Relaxed structures from a DFT study of interstitial Ga near the interface of amorphous Al2O3 on amorphous InGa3Zn2O8

They can include metastable forms and reference structures, such as a clean host or a free molecule. Learned potentials proposed many of the starting structures, and made any amorphous part.

A periodic cell (Al52Ga31In10O158Zn20, charge +1), relaxed in r2SCAN:
271
Lattice="11 0 0 0 11 0 0 0 25.3497" pbc="T T T"
Ga 8.352 3.898 0.249
O 7.873 9.393 0.248
O 0.302 9.944 0.326
In 2.506 3.919 0.465
Zn 7.562 0.338 0.709
Zn 3.624 0.678 0.712
O 5.59 7.21 0.69
Ga 9.604 9.119 0.939
Ga 5.538 5.246 0.961
Ga 3.469 7.364 1.011
O 8.984 5.459 1.131
O 5.82 3.209 1.226
O 3.688 5.486 1.182
O 1.546 7.756 1.218
In 0.015 6.216 1.266
O 8.973 2.813 1.63
O 3.032 2.301 1.68
Zn 10.908 2.891 1.73
O 3.341 10.074 1.716
O 0.399 1.022 1.813
Zn 1.482 9.727 1.921
O 9.006 10.576 2.14
O 6.273 0.334 2.181
O 0.825 4.463 2.307
O 9.873 7.806 2.321
Ga 6.037 2.077 2.614
Zn 8.324 6.405 2.725
O 6.029 5.505 2.788
O 3.97 7.81 2.798
O 7.273 7.988 3.061
Ga 10.315 0.375 3.174
Zn 8.664 3.666 3.278
Ga 2.834 1.992 3.447
Ga 5.654 7.267 3.354
Ga 3.905 9.832 3.436
In 7.316 9.996 3.446
O 0.406 9.833 3.603
O 0.964 6.708 3.83
O 4.656 2.525 3.858
Zn 4.784 4.557 3.874
Ga 10.735 8.072 3.936
O 7.273 2.419 3.951
O 2.918 0.32 4.107
Ga 1.284 4.804 4.056
O 10.02 1.851 4.289
O 8.733 5.242 4.267
Zn 2.799 7.119 4.304
O 5.463 9.734 4.402
O 1.765 2.932 4.559
O 3.125 5.2 4.663
O 8.676 10.661 4.918
O 2.992 8.878 5.032
Zn 1.665 10.33 5.105
Ga 8.331 1.499 5.197
O 5.239 7.172 5.183
Ga 5.513 2.423 5.543
O 5.913 4.234 5.588
O 10.04 7.974 5.589
Zn 10.715 2.917 5.836
O 0.528 4.695 5.787
Ga 4.659 8.798 5.955
O 6.688 1.135 6.145
In 7.819 4.99 6.146
Zn 4.825 5.803 6.416
O 8.755 2.869 6.47
In 2.468 3.851 6.479
Zn 10.767 6.326 6.551
O 4.055 2.391 6.699
In 9.138 9.535 6.666
O 0.637 10.245 6.668
O 4.542 10.387 6.979
O 7.098 9.111 7.204
O 0.996 2.477 7.388
O 9.191 5.752 7.428
O 1.418 6.984 7.392
Ga 6.315 10.756 7.362
Zn 1.487 0.597 7.695
O 3.666 5.018 7.746
O 6.349 5.879 7.663
Ga 0.942 8.684 7.701
O 4.257 7.968 7.752
O 8.903 0.191 8.059
O 10.18 8.682 8.302
Ga 4.402 1.85 8.407
In 8.01 2.143 8.377
Ga 3.869 9.709 8.646
O 6.084 1.107 8.672
Zn 2.919 6.641 8.658
In 6.185 7.748 8.741
O 3.113 0.655 8.851
Ga 5.486 4.732 8.967
O 2.076 9.343 8.955
Ga 0.412 2.706 9.153
O 7.165 3.893 9.236
Zn 8.757 5.125 9.164
O 9.683 3.203 9.378
O 0.305 0.818 9.52
O 5.472 9.624 9.636
O 4.5 3.203 9.655
Ga 9.542 7.777 9.717
Ga 9.611 10.973 9.827
O 1.63 3.895 9.864
O 4.922 6.216 9.949
O 7.828 7.15 9.857
O 10.193 6.165 10.255
Zn 1.877 10.952 10.298
O 8.14 0.999 10.436
Zn 6.231 0.223 10.528
O 2.321 6.8 10.704
Ga 3.11 3.272 10.841
O 9.752 9.338 10.804
In 0.788 5.336 11.197
In 8.973 2.778 11.359
O 2.929 9.79 11.361
O 2.422 1.708 11.538
Zn 7.611 6.328 11.641
Ga 4.266 6.386 11.685
Ga 2.193 8.259 11.909
O 5.201 0.953 12.046
O 10.879 3.43 12.019
O 10.347 0.823 12.07
O 3.532 4.61 12.063
O 8.229 4.589 12.16
O 5.916 6.996 12.362
Zn 3.549 0.156 12.563
Ga 9.825 8.762 12.568
Ga 0.977 1.478 12.705
O 8.363 7.724 12.866
O 0.578 8.113 12.875
O 3.423 7.454 13.05
O 7.907 1.972 13.063
Ga 6.094 1.838 13.335
O 0.613 5.489 13.313
O 1.84 0.016 13.54
Ga 9.271 0.618 13.532
Ga 6.67 8.271 13.527
O 6.03 3.658 13.706
Al 10.981 3.923 13.741
Zn 4.178 4.228 13.794
Al 7.79 4.187 13.803
O 6.706 10.093 13.864
O 9.653 9.839 14.029
O 1.042 2.591 14.157
Al 0.678 6.938 14.254
O 9.451 3.792 14.681
O 7.49 5.656 14.789
Al 3.715 7.537 14.865
O 5.616 1.417 15.147
O 4.216 5.733 15.09
O 5.766 7.667 15.109
O 10.252 7.261 15.219
O 3.303 9.321 15.153
Al 1.949 10.51 15.207
O 2.059 6.807 15.284
Al 6.507 10.871 15.42
O 3.294 3.446 15.501
Ga 9.256 1.558 15.58
Al 9.894 9.034 15.609
Al 5.896 5.853 15.691
Al 8.671 6.577 15.815
Al 1.564 2.562 15.908
O 0.852 4.364 15.914
Al 2.561 5.176 15.915
O 2.321 0.988 16.088
O 8.287 8.34 16.083
O 0.501 9.761 16.055
Al 4.828 2.723 16.22
O 8.052 0.195 16.299
O 10.748 2.081 16.511
Al 10.197 3.885 16.538
O 5.893 4.16 16.525
O 5.689 9.841 16.549
Al 6.617 8.32 16.797
Al 4.033 9.386 16.804
O 9.037 5.195 16.901
O 8.128 2.695 16.972
O 4.086 7.66 17.037
O 6.843 6.476 17.148
Al 7.454 4.312 17.383
O 4.391 1.957 17.71
O 2.671 5.345 17.656
O 2.841 10.219 17.662
Al 7.909 1.132 17.818
Al 1.066 9.671 17.84
O 1.734 2.703 17.861
Al 2.724 1.056 17.982
Al 2.921 7.023 18.201
O 1.47 7.999 18.239
O 10.415 3.628 18.358
O 10.337 9.183 18.427
O 6.47 0.543 18.521
Al 10.993 1.903 18.501
Al 1.359 4.41 18.519
O 6.916 8.575 18.534
O 0.956 0.316 18.604
O 9.411 0.918 18.674
O 0.245 5.805 18.687
Al 7.341 6.87 18.955
O 7.63 4.759 19.085
Al 9.585 5.122 19.113
O 9.08 6.886 19.134
Al 10.849 7.513 19.071
Al 5.143 1.538 19.321
Al 9.561 10.344 19.505
O 4.701 9.366 19.635
Al 6.409 9.984 19.633
O 3.426 0.945 19.732
O 3.537 6.82 19.826
O 6.045 6.439 20.09
O 6.056 2.893 20.177
O 2.012 4.317 20.199
O 0.574 2 20.258
O 8.053 10.212 20.326
Al 1.064 0.259 20.528
Al 6.228 4.696 20.555
Al 4.957 7.844 20.613
O 2.12 9.794 20.647
O 5.699 0.456 20.78
O 9.888 4.758 20.804
O 0.273 7.511 20.795
Al 3.815 10.459 20.756
Al 3.059 5.559 20.943
O 10.524 10.456 20.919
Al 1.42 3.054 21.323
O 4.489 4.625 21.431
O 6.365 8.732 21.411
Al 6.655 1.794 21.55
Al 1.797 8.22 21.608
Al 0.176 5.847 21.681
O 3.693 8.293 21.892
O 8.337 2.37 21.988
O 1.934 6.33 22.049
Al 7.73 9.636 21.967
O 7.278 4.907 22.052
Al 8.932 4.198 22.194
O 1.103 0.534 22.334
O 2.815 2.489 22.306
O 0.567 4.039 22.469
O 3.958 10.933 22.568
Al 4.242 3.432 22.717
Al 10.737 10.271 22.688
O 9.201 9.095 22.79
O 7.209 0.16 22.904
O 5.722 2.485 22.898
O 9.911 6.033 22.918
Al 2.579 0.884 23.117
O 0.928 8.923 23.104
O 5.098 6.455 23.353
Al 8.573 1.463 23.52
Al 6.657 5.804 23.458
Al 4.29 7.961 23.494
Al 5.461 10.857 23.541
Al 9.344 7.507 23.608
O 10.041 0.536 23.959
O 9.327 3.696 23.957
O 7.654 7.157 24.04
Al 0.085 4.023 24.123
O 5.513 9.17 24.092
O 4.126 3.54 24.474
O 2.983 8.062 24.659
O 2.164 0.602 24.765
Al 5.761 2.62 24.806
O 6.701 4.625 24.84
Al 1.156 8.441 24.829
O 5.188 0.888 24.939
O 7.581 1.963 24.91
O 0.989 5.22 25.024
O 10.366 7.755 25.033
O 0.572 2.651 25.137
Al 6.661 8.231 25.079
Al 0.465 0.804 25.297

A periodic cell (Al52Ga31In10O158Zn20, charge +1), relaxed in r2SCAN:
271
Lattice="11 0 0 0 11 0 0 0 25.3497" pbc="T T T"
Ga 8.361 3.917 0.246
O 7.88 9.416 0.251
O 0.302 9.953 0.309
In 2.513 3.933 0.46
Zn 7.589 0.368 0.72
Zn 3.634 0.697 0.7
O 5.608 7.227 0.746
Ga 9.605 9.127 0.942
Ga 5.543 5.255 0.964
Ga 3.456 7.373 1.007
O 5.82 3.214 1.224
O 3.692 5.498 1.178
O 8.98 5.466 1.163
O 1.535 7.764 1.212
In 0.007 6.224 1.264
O 8.972 2.818 1.625
O 3.029 2.313 1.675
Zn 10.909 2.899 1.712
O 3.332 10.107 1.721
O 0.401 1.031 1.795
Zn 1.478 9.733 1.91
O 6.286 0.347 2.18
O 9.01 10.586 2.152
O 0.823 4.471 2.3
O 9.873 7.818 2.325
Ga 6.043 2.088 2.615
O 6.032 5.508 2.793
Zn 8.326 6.414 2.758
O 3.951 7.833 2.789
O 7.277 8.002 3.084
Ga 10.325 0.393 3.165
Zn 8.666 3.673 3.277
Ga 5.645 7.282 3.31
Ga 2.833 2 3.441
Ga 3.892 9.854 3.439
In 7.317 10.011 3.461
O 0.406 9.845 3.6
O 0.963 6.718 3.831
O 4.657 2.53 3.857
Zn 4.79 4.564 3.878
Ga 10.735 8.084 3.941
O 7.276 2.426 3.96
Ga 1.281 4.815 4.049
O 2.903 0.336 4.121
O 10.019 1.856 4.29
O 8.733 5.236 4.292
Zn 2.802 7.129 4.3
O 5.452 9.767 4.404
O 1.763 2.941 4.552
O 3.125 5.206 4.658
O 2.977 8.893 5.03
O 8.668 10.666 4.95
O 5.213 7.194 5.146
Zn 1.648 10.338 5.112
Ga 8.333 1.506 5.211
Ga 5.51 2.427 5.544
O 5.91 4.237 5.599
O 10.044 7.983 5.598
Zn 10.708 2.933 5.832
O 0.531 4.702 5.783
Ga 4.646 8.812 5.944
O 6.685 1.146 6.153
In 7.819 4.979 6.176
Zn 4.819 5.832 6.385
O 8.769 2.85 6.506
In 2.474 3.851 6.461
Zn 10.762 6.329 6.551
O 4.05 2.384 6.699
In 9.155 9.551 6.696
O 0.622 10.237 6.684
O 4.542 10.395 6.983
O 7.111 9.124 7.224
O 0.993 2.486 7.388
O 1.425 6.972 7.393
Ga 6.316 10.763 7.353
O 9.211 5.718 7.455
O 6.34 5.922 7.633
Zn 1.472 0.6 7.698
O 3.678 5.018 7.724
O 4.251 7.976 7.735
Ga 0.939 8.667 7.71
O 8.91 0.185 8.128
O 10.178 8.633 8.312
Ga 4.401 1.839 8.406
In 8.011 2.136 8.433
Ga 3.864 9.705 8.642
O 6.08 1.091 8.687
Zn 2.918 6.635 8.666
In 6.181 7.759 8.735
O 3.104 0.651 8.85
Ga 5.451 4.748 8.905
O 2.073 9.331 8.959
Ga 0.403 2.721 9.139
O 7.132 3.913 9.151
Zn 8.753 5.094 9.186
O 0.305 0.831 9.523
O 9.682 3.199 9.479
O 4.485 3.214 9.633
Ga 9.512 7.75 9.726
O 5.449 9.604 9.661
O 1.586 3.915 9.897
O 4.854 6.225 9.909
O 7.797 7.121 9.874
Ga 9.609 10.984 9.906
O 10.138 6.144 10.336
Zn 1.857 10.942 10.286
Zn 6.234 0.196 10.532
O 8.121 1.018 10.497
O 2.248 6.787 10.717
Ga 3.102 3.303 10.814
O 9.712 9.31 10.824
In 0.747 5.328 11.287
O 2.899 9.803 11.364
O 2.459 1.737 11.543
In 9.103 2.695 11.487
Zn 7.652 6.19 11.627
Ga 4.277 6.358 11.667
Ga 2.165 8.259 11.887
O 10.342 0.821 12.026
O 5.25 0.948 12.064
O 3.525 4.607 12.072
O 0.024 3.397 12.217
O 8.25 4.452 12.209
O 5.946 6.82 12.382
Zn 3.563 0.187 12.515
Ga 0.969 1.577 12.649
Ga 9.788 8.678 12.572
O 8.384 7.565 12.868
O 0.579 8.191 12.924
O 3.473 7.496 12.973
O 8.02 1.839 13.269
Ga 6.183 1.726 13.39
O 0.479 5.591 13.379
O 1.86 0.068 13.527
Ga 6.689 8.14 13.513
Ga 9.311 0.548 13.58
O 6.091 3.552 13.744
Zn 4.249 4.147 13.756
O 6.628 9.956 13.82
Al 7.847 4.116 13.884
Al 0.098 3.986 14.012
O 9.413 9.742 13.993
O 0.96 2.422 14.306
Al 0.625 7.044 14.333
O 9.467 3.781 14.748
O 7.496 5.618 14.813
Al 3.757 7.535 14.752
O 4.19 5.7 15.026
O 5.693 7.588 15.078
O 3.338 9.307 15.137
O 5.745 1.295 15.188
O 2.094 6.898 15.249
Al 2.074 10.535 15.164
Ga 10.71 0.898 15.315
O 10.235 7.427 15.342
O 3.397 3.373 15.449
Al 6.622 10.713 15.397
O 0.988 4.381 15.723
Al 5.874 5.777 15.659
Al 9.538 9.212 15.717
Al 8.716 6.543 15.809
Al 2.589 5.247 15.857
Al 1.721 2.683 15.976
O 0.393 10.062 15.992
O 2.295 1.014 16.098
O 8.087 8.209 16.073
Al 4.91 2.633 16.167
O 8.28 10.917 16.164
O 5.869 4.106 16.493
O 5.701 9.799 16.544
O 10.802 2.076 16.631
Al 9.737 3.561 16.595
Al 6.421 8.169 16.831
Al 4.045 9.394 16.792
O 8.985 5.187 16.957
O 8.118 2.788 17.063
O 4.194 7.697 17.124
O 6.689 6.353 17.215
Al 7.336 4.392 17.461
Al 8.078 1.085 17.558
O 2.667 5.399 17.605
O 2.84 10.241 17.611
O 4.429 1.907 17.657
Al 1.061 9.738 17.811
O 1.816 2.77 17.87
Al 2.762 1.082 18.004
O 1.47 8.051 18.137
Al 2.933 7.064 18.194
O 10.323 9.225 18.332
O 6.609 0.58 18.366
O 10.406 3.627 18.353
Al 0.005 1.923 18.548
Al 1.349 4.457 18.478
O 6.88 8.535 18.516
O 1.005 0.357 18.615
O 9.445 0.896 18.64
O 0.243 5.841 18.622
Al 7.33 6.857 18.988
Al 10.849 7.541 18.997
Al 9.588 5.155 19.052
O 9.082 6.929 19.087
Al 5.245 1.563 19.241
O 7.605 4.832 19.15
Al 6.456 10.059 19.461
Al 9.548 10.338 19.486
O 3.507 0.974 19.704
O 4.77 9.407 19.66
O 3.507 6.877 19.83
O 6.05 2.948 20.145
O 6.021 6.475 20.128
O 1.99 4.37 20.174
O 0.594 2.012 20.276
O 8.044 10.093 20.285
Al 1.069 0.265 20.54
Al 6.217 4.739 20.581
O 2.159 9.826 20.622
O 5.818 0.497 20.666
O 0.301 7.556 20.717
Al 4.983 7.889 20.656
Al 3.852 10.507 20.73
O 9.89 4.807 20.759
Al 3.045 5.6 20.935
O 10.524 10.46 20.892
Al 1.42 3.109 21.311
O 4.469 4.662 21.438
Al 6.671 1.857 21.51
Al 0.158 5.901 21.631
Al 1.812 8.241 21.586
O 6.33 8.658 21.606
O 3.684 8.303 21.908
O 8.348 2.402 21.987
O 1.907 6.356 22.038
Al 7.702 9.616 21.955
O 7.276 4.935 22.068
Al 8.955 4.266 22.188
O 1.115 0.511 22.334
O 2.801 2.513 22.294
O 0.535 4.066 22.451
O 4.012 10.988 22.521
Al 4.237 3.451 22.709
Al 10.727 10.267 22.675
O 9.194 9.114 22.778
O 7.21 0.16 22.886
O 5.724 2.512 22.869
O 9.882 6.089 22.854
Al 2.596 0.896 23.097
O 0.919 8.919 23.083
O 5.08 6.454 23.43
Al 8.553 1.439 23.491
Al 6.653 5.828 23.476
Al 4.3 7.98 23.504
Al 9.327 7.533 23.605
Al 5.481 10.86 23.55
O 10.04 0.544 23.936
O 9.333 3.781 23.963
Al 0.094 4.03 24.116
O 7.652 7.17 24.077
O 5.48 9.198 24.167
O 4.125 3.545 24.466
O 2.179 0.608 24.744
O 2.975 8.073 24.658
Al 5.772 2.642 24.793
O 6.7 4.631 24.847
Al 1.15 8.443 24.813
O 5.193 0.915 24.924
O 7.594 1.975 24.89
O 0.991 5.229 25.02
O 10.361 7.76 25.026
O 0.577 2.654 25.119
Al 6.656 8.251 25.109
Al 0.475 0.809 25.274

A periodic cell (Al52Ga31In10O158Zn20, charge +2, net moment 1 μB), relaxed in r2SCAN:
271
Lattice="11 0 0 0 11 0 0 0 25.3497" pbc="T T T"
Ga 8.37 3.891 0.25
O 7.895 9.416 0.264
O 0.32 9.955 0.32
In 2.524 3.926 0.474
Zn 7.602 0.367 0.712
Zn 3.649 0.69 0.699
O 5.624 7.225 0.769
Ga 9.624 9.119 0.945
Ga 5.55 5.24 0.965
Ga 3.473 7.369 1.015
O 5.84 3.198 1.235
O 9.011 5.437 1.161
O 3.704 5.495 1.193
O 1.552 7.758 1.22
In 0.03 6.212 1.26
O 8.968 2.793 1.647
O 3.068 2.31 1.691
Zn 10.907 2.91 1.717
O 3.359 10.099 1.72
O 0.437 1.046 1.788
Zn 1.509 9.71 1.912
O 6.307 0.334 2.17
O 9.037 10.569 2.176
O 0.852 4.464 2.317
O 9.896 7.801 2.325
Ga 6.029 2.063 2.625
Zn 8.349 6.41 2.731
O 6.05 5.479 2.792
O 3.969 7.829 2.806
Ga 10.38 0.381 3.138
O 7.297 7.991 3.075
Zn 8.623 3.656 3.278
Ga 5.668 7.257 3.287
Ga 3.917 9.848 3.442
Ga 2.85 1.986 3.452
In 7.341 9.998 3.45
O 0.429 9.826 3.602
O 4.672 2.504 3.897
Zn 4.809 4.547 3.894
O 0.996 6.716 3.856
Ga 10.751 8.067 3.944
O 7.253 2.366 4.013
O 2.909 0.319 4.12
Ga 1.323 4.816 4.066
O 10.046 1.795 4.295
O 8.74 5.226 4.269
Zn 2.83 7.131 4.33
O 5.482 9.808 4.409
O 1.792 2.926 4.58
O 3.159 5.202 4.694
O 8.602 10.646 5.033
O 5.292 7.192 5.142
O 3.027 8.894 5.056
Zn 1.667 10.315 5.117
Ga 8.372 1.49 5.222
Ga 5.555 2.417 5.579
O 5.927 4.235 5.606
O 10.039 7.96 5.595
Zn 10.777 2.904 5.789
O 0.569 4.686 5.795
Ga 4.726 8.818 5.927
In 7.827 5.008 6.138
O 6.776 1.242 6.387
Zn 4.83 5.853 6.397
O 8.845 2.874 6.457
In 2.5 3.812 6.503
Zn 10.763 6.297 6.536
In 9.139 9.517 6.718
O 0.61 10.23 6.674
O 4.115 2.368 6.768
O 4.628 10.381 7.009
O 7.13 9.095 7.278
O 0.981 2.457 7.41
O 1.413 6.953 7.381
O 9.218 5.677 7.455
Ga 6.378 10.742 7.501
Zn 1.475 0.579 7.701
O 6.361 5.867 7.658
O 4.271 7.917 7.675
Ga 0.929 8.653 7.676
O 3.7 5.008 7.752
In 7.961 2.161 8.275
O 10.171 8.618 8.284
O 8.799 0.198 8.362
Ga 4.439 1.763 8.471
Zn 2.909 6.644 8.632
Ga 3.846 9.633 8.586
In 6.194 7.699 8.746
O 3.109 0.582 8.841
O 6.107 1.01 8.894
Ga 5.411 4.696 8.91
O 2.079 9.248 8.948
Ga 0.352 2.621 9.167
O 7.107 3.849 9.189
Zn 8.688 5.084 9.171
O 0.305 0.739 9.517
O 9.585 3.023 9.512
O 4.453 3.168 9.671
Ga 9.629 7.69 9.722
O 5.339 9.441 9.678
O 1.551 3.848 9.867
O 4.935 6.183 9.943
O 7.879 7.14 9.852
Ga 9.613 10.866 10.058
O 10.174 6.04 10.284
Zn 1.859 10.854 10.266
O 2.314 6.784 10.713
Zn 6.045 10.926 10.665
Ga 3.046 3.227 10.826
O 10.16 9.166 10.815
O 7.947 10.805 11.074
In 0.817 5.305 11.236
O 2.936 9.785 11.385
O 2.317 1.693 11.541
In 9.079 2.809 11.539
Zn 7.662 6.327 11.608
Ga 4.281 6.369 11.659
O 10.093 0.866 11.909
Ga 2.221 8.245 11.912
O 3.482 4.596 12.039
O 5.094 0.943 12.107
O 10.965 3.403 12.15
O 8.225 4.576 12.203
O 5.962 6.964 12.345
Zn 3.387 0.227 12.576
Ga 0.778 1.477 12.629
Ga 9.968 8.698 12.58
Ga 8.419 0.026 12.847
O 8.421 7.756 12.831
O 3.468 7.431 13.031
O 0.677 8.128 12.989
O 7.837 1.822 13.1
Ga 5.988 1.946 13.293
O 0.524 5.518 13.336
Ga 6.722 8.225 13.495
O 1.642 10.99 13.464
O 6.03 3.74 13.689
Zn 4.14 4.285 13.768
O 6.866 10.15 13.789
Al 0.048 3.942 13.923
Al 7.767 4.279 13.855
O 9.629 9.957 13.926
O 0.949 2.453 14.187
Al 0.658 6.935 14.312
O 9.361 3.636 14.66
O 7.515 5.75 14.79
Al 3.69 7.548 14.842
Ga 9.539 1.42 15.069
O 5.567 1.486 15.1
O 4.218 5.762 15.072
O 5.775 7.728 15.059
O 3.25 9.35 15.079
Al 1.878 10.537 15.126
O 10.224 7.34 15.224
O 2.056 6.797 15.291
Al 6.528 10.995 15.354
O 3.256 3.471 15.453
Al 9.867 9.118 15.53
Al 5.889 5.909 15.663
O 0.746 4.322 15.778
Al 1.503 2.528 15.908
Al 2.517 5.158 15.888
Al 8.665 6.663 15.883
O 8.137 0.461 16.016
O 2.322 0.975 16.049
O 8.259 8.455 16.028
O 0.459 9.819 16.018
Al 4.803 2.791 16.188
O 10.662 2.005 16.436
O 5.692 9.922 16.426
O 5.876 4.229 16.501
Al 9.928 3.716 16.583
Al 6.59 8.386 16.739
Al 4.021 9.45 16.701
O 9.045 5.255 16.899
O 4.101 7.717 16.967
O 8.187 2.915 17.076
O 6.865 6.539 17.11
Al 7.399 4.455 17.421
O 2.629 5.36 17.615
Al 8.032 1.27 17.652
O 4.388 2.014 17.666
O 2.875 10.233 17.657
O 1.699 2.709 17.798
Al 1.072 9.705 17.81
Al 2.744 1.069 17.962
Al 2.93 7.053 18.15
O 1.474 8.023 18.162
O 10.439 3.63 18.343
O 6.568 0.649 18.35
O 10.361 9.23 18.416
Al 0.001 1.897 18.515
Al 1.315 4.424 18.501
O 6.903 8.659 18.457
O 0.992 0.341 18.59
O 9.422 0.916 18.641
O 0.239 5.838 18.674
Al 7.351 6.968 18.958
Al 10.869 7.557 19.039
O 7.621 4.9 19.102
Al 9.581 5.183 19.082
O 9.093 6.969 19.078
Al 5.203 1.633 19.251
Al 6.448 10.142 19.481
Al 9.548 10.353 19.5
O 3.493 0.994 19.686
O 4.792 9.434 19.68
O 3.541 6.873 19.778
O 6.067 3.004 20.125
O 6.045 6.533 20.073
O 0.6 2.016 20.249
O 2.024 4.332 20.158
O 8.034 10.127 20.296
Al 1.064 0.271 20.53
Al 6.231 4.796 20.563
O 2.152 9.826 20.62
O 5.822 0.561 20.657
Al 4.988 7.912 20.657
Al 3.831 10.524 20.715
O 9.881 4.809 20.769
O 0.287 7.565 20.76
Al 3.057 5.603 20.89
O 10.51 10.501 20.913
Al 1.432 3.09 21.311
O 4.492 4.701 21.424
Al 6.672 1.913 21.503
Al 0.166 5.896 21.644
Al 1.812 8.243 21.596
O 6.341 8.657 21.622
O 3.686 8.282 21.904
O 8.352 2.417 21.987
O 1.922 6.344 22.005
Al 7.714 9.619 21.967
O 7.285 4.967 22.056
Al 8.957 4.274 22.204
O 1.139 0.537 22.323
O 2.83 2.532 22.294
O 0.545 4.061 22.443
O 4.025 10.986 22.505
Al 4.249 3.499 22.715
Al 10.742 10.281 22.683
O 9.209 9.113 22.781
O 7.22 0.158 22.895
O 5.736 2.553 22.867
O 9.894 6.078 22.872
Al 2.622 0.911 23.093
O 0.938 8.936 23.091
Al 8.561 1.437 23.484
Al 6.668 5.831 23.489
O 5.091 6.448 23.456
Al 4.309 7.973 23.506
Al 5.49 10.852 23.544
Al 9.339 7.533 23.611
O 10.056 0.55 23.937
O 9.345 3.772 23.967
Al 0.108 4.031 24.112
O 7.666 7.171 24.093
O 5.486 9.194 24.174
O 4.138 3.562 24.476
O 2.198 0.617 24.739
O 2.986 8.067 24.662
Al 5.78 2.645 24.791
Al 1.166 8.446 24.819
O 5.197 0.921 24.906
O 7.607 1.977 24.889
O 6.714 4.623 24.853
O 1.012 5.227 25.017
O 10.38 7.76 25.028
O 0.588 2.661 25.128
Al 6.665 8.252 25.122
Al 0.496 0.814 25.274
